Computed values

Formula; Symmetry; Functional; Theoretical band gap E_g [eV]
monoclinic C5H12BrNO; No. 11; hybrid DFT (HSE06); 6.30
tetragonal Cs2ZrI2Br4; No. 139; r2SCAN+rVV10; 2.46
cubic Li4LaCu3F12; No. 204; hybrid DFT (HSE06); 0.00
monoclinic Rh2Te2IBr; No. 8; hybrid DFT (HSE06); 1.20